Simulation summary

formula & symmetry & functional & atomic volume [Å3/atom] \\
\hline
Ba2Sr & Cmcm & r2SCAN+rVV10 & 60.2 \\
LiNbB$_4$ & Pmmm, no. 47 & r²SCAN & 8.8 \\